DFT results

Ag$_2$ZnGa (Imm2, orthorhombic)
functional: r2SCAN meta-GGA
electron occupation of the 4p subshell per gallium atom: 2.7
band center ε_4p − E$_F$ of occupied Ga states: -3.78 eV

TmFeO$_3$ (Pnma, orthorhombic)
functional: r²SCAN+U
electron occupation of the 5d subshell per thulium atom: 1.2
occupied Tm 5d band centre relative to the VBM: -3.19 eV
electron occupation of the 3d subshell per iron atom: 5.7
occupied Fe 3d band centre relative to the VBM: -5.43 eV
electron occupation of the 2p subshell per oxygen atom: 5.1
occupied O 2p band centre relative to the VBM: -2.54 eV